Computed values

| Compound | Space group | Case | Method | Longitudinal speed of sound in a polycrystal [km/s] | Transverse speed of sound in a polycrystal [km/s] | Elastic Debye temperature [K] | experiment |
|---|---|---|---|---|---|---|---|
| Fe8Co4PbGe3 | P-43m | - | SevenNet-l3i5 (machine-learned potential) | 4.168 | 1.743 | 253.3 | - |
| La3CoO | Pm-3m, No. 221 | - | MACE-MPA-0 (machine-learned potential) | 3.555 | 1.798 | 206.6 | - |
| Ta3MoN2 | P-3m1, No. 164 | P-3m1 order with 25% unlike pairs | PBEsol | 5.521 | 2.796 | 397.6 | - |
| γ′-Ni3Al | Pm-3m | - | EAM (force field) | 4.976 | 2.501 | 363.6 | Debye temperature 467 K (Cu3Au type, calorimetric, from fit at 10 to 15 K) |
| Pt7Ni | Fm-3m, No. 225 | - | MACE-MPA-0 (machine-learned potential) | 4.120 | 1.816 | 246.4 | - |
| RhNiAl2 | Fm-3m | - | MACE-MPA-0 (machine-learned potential) | 6.198 | 3.028 | 431.1 | - |
| NbV3Rh12 | Im-3m | - | PET-MAD-S 1.6 (machine-learned potential) | 6.127 | 3.498 | 483.8 | - |
| Fe3Ir13 | Amm2 | - | r2SCAN | 5.312 | 3.019 | 415.3 | - |